| Compound | Symmetry | Case | Method | Remark | Result |
|---|---|---|---|---|---|
| Ba3W2O9 | R-3c | - | r2SCAN+rVV10 | - | formation energy -2.98 eV atom⁻¹ |
| C15b MgLaNi4 | - | cadmium substitutional on magnesium (CdMg), 1 out of 4 | r²SCAN | - | DOS within ~0.4 eV of EF 0.820 states/eV per atom |
| ordered Mg0.5Hg0.5Te (100) | Pmn2_1 | film 9.2 angstroms in thickness | HISS+SOC | - | calculated minimum direct band gap 2.256 eV |
| Co2Ag3Cu (11-20) | P3m1 | film 4.0 angstroms in thickness | EAM (force field) | - | surface formation energy 1.37 J/m^2 |
| IrAg2CuAl4 (11-20) | P3m1 | film 8.4 angstroms in thickness | HSE | doubtful: the cells may differ in a second way, such as a distortion that only some of them made, so their differences needn't come from the stated change | DOS within ~0.2 eV of EF 0.276 states/eV per atom |
| ordered Sn0.5Ge0.5O2 (001) | C2/m | film 22.3 angstroms in thickness | r²SCAN | - | surface formation energy 0.64 J/m^2 |
| ordered Zr1.25Ti0.75N | Pmm2 | neutral nitrogen-site vacancy (VN) (site 3 of 4), 36-atom simulation cell, with respect to the elemental phases | GGA-PBEsol | - | ΔEf 4.58 eV |
| Y5SbBi4 (100) | Immm | film 6.6 angstroms in thickness | r²SCAN | - | work function Φ 3.88 eV |
| YbZn2As2 | P-3m1 | - | GGA-PBEsol | - | DOS within ~0.2 eV of EF 1.129 states/eV per atom |
| BaRh2Ge2 (101) | I4/mmm | film 11.8 angstroms in thickness | DFT-LDA | - | DOS within ~0.2 eV of EF 0.624 states/eV per atom |
| NbWRuCo5 | Pmm2 | neutral Co vacancy (site 2 of 5), 32-atom cell, from the pure elements | r²SCAN | - | ΔEf 2.04 eV |
| Pb6S2TeSe3 | Cm | - | r²SCAN | - | formation energy -0.64 eV atom⁻¹ |